DFT results

Formula	Space group	System	Method	Shear modulus (VRH average) [GPa]	Hill-averaged Young's modulus [GPa]	ν_VRH	Speed of sound (longitudinal, polycrystalline) [km s⁻¹]	Speed of sound (shear waves, polycrystal) [km s⁻¹]	ΘD (elastic) [K]
Cu2As2SeS	P21/c	2 + 2 superlattice	MACE-MPA-0 (machine-learned potential)	19.46	52.20	0.341	3.980	1.955	236.6